{"compound": "FeCo4Ir", "space_group": "P4/mmm", "method": "r2SCAN meta-GGA", "real part of the relative permittivity at 633 nm": -5.6, "imaginary part of the relative permittivity at 633 nm": 16}
{"compound": "AgCuPO4", "space_group": "P21/c", "method": "r2SCAN meta-GGA", "shear modulus G [GPa]": 29.4, "E-modulus [GPa]": 79.1, "Poisson coefficient": 0.34, "volumetric mass density [g/cc]": 5.40, "bulk modulus [GPa]": 61.7, "universal anisotropy index A^U": 2.3}
{"compound": "Hf2In4Ga", "space_group": "P4/mbm", "method": "r2SCAN meta-GGA", "volume [Å^3/atom]": 22.2}
{"compound": "ScTi3", "space_group": "P6_3/mmc", "method": "r2SCAN meta-GGA", "magnitude of e²qQ/h at the Ti site [MHz]": 14.2, "highest ν_NQR(Ti) [MHz]": 3.01}